| Compound | Space group | Case | Functional | Result |
|---|---|---|---|---|
| rutile germanium(IV) oxide | - | (100) slab | DFT (r2SCAN) | surface formation energy 1.2 J/m² |
| Na2CdSnS4 | I-4 | - | hybrid DFT (HSE06) | computed Eg 3.0 eV |